Calculated properties

compound; system; method; remark; result
substitutional N at a site 4.6 Å below the Mo(100) surface; N relaxes off the site; r2SCAN+rVV10 on rescaled rev-vdW-DF2 geometries; the same calculation in rev-vdW-DF2 missed its lab check on pure metals; substitutional impurity formation energy (μ_N set by gaseous NH3 minus 3/2 H2, μ_Mo by bulk solid Mo) 2.72 eV
substitutional Cl at a site 1.8 Å below the Rh(100) surface; -; BEEF-vdW on rescaled rev-vdW-DF2 geometries; "the same calculation in rev-vdW-DF2 missed its lab check on pure metals; metastable, as the impurity lies over 1 eV lower away from the site"; "substitution energy of Cl for Rh (Cl referenced to gas-phase HCl minus ½ H2, Rh to solid Rh) 3.63 eV; solute segregation energy (zero at the corresponding site 3.7 Å deep, negative where this site is more stable) 0.16 eV"
N in place of one Si atom 4.5 Å below the Si-terminated hexagonal MoSi2(10-11) surface; N relaxes off the site; r2SCAN+rVV10 on rescaled rev-vdW-DF2 geometries; the same calculation in rev-vdW-DF2 missed its lab check on pure metals; substitutional impurity formation energy (μ_N set by gaseous NH3 minus 3/2 H2, μ_Si by bulk solid Si) 3.94 eV